DFT results

Compound, Space group, Case, Method, Remark, Effective mass of electrons [m0]
Zn2SSe, No. 156, -, GGA-PBE, -, 0.13
Cs2PbCdCl6, P4/mmm, -0.5% biaxial strain in the (001) plane, WC, -, 0.37
WMoO6, No. 4, +1% uniaxial strain along [100], GGA-PBE, doubtful, 0.45
YTaCl8, No. 3, -, GGA-PBEsol, doubtful, 2.42
MgZn2O3, Imm2, -2% uniaxial strain along [010], GGA-PBE, -, 0.23
In2ScGa2AlN6, No. 8, +0.5% uniaxial strain along [001], GGA-PBEsol, -, 0.20
ScInN2, No. 123, -, GGA-PBEsol, -, 0.11
AgCu3O2, No. 166, -, GGA-PBEsol, -, 0.79
Sr3ReH7, No. 194, "+3% uniaxial strain along [0001], other dimensions held", AM05, -, 0.96
K2CuAs, No. 63, at 4.5 GPa, r²SCAN+D3(BJ), -, 0.37
CaMnS2, No. 141, -, r²SCAN, -, 0.58
MgPb3O4, No. 107, +2.25% biaxial strain in the (001) plane, rev-vdW-DF2, -, 0.47
indium orthoniobate (InNbO4), No. 36, -, GGA-PBE, -, 0.69
ScPbPBr2, P-6m2, on the lattice of ScPbPI2, rVV10, doubtful, 0.36
In2Al3As5, No. 160, "+3% biaxial strain in the (0001) plane, other dimensions held", DFT-LDA, -, 0.03
alpha-GaPO4, P3121, "+2.4% biaxial strain in the (0001) plane, other dimensions held", GGA-PBE, -, 0.52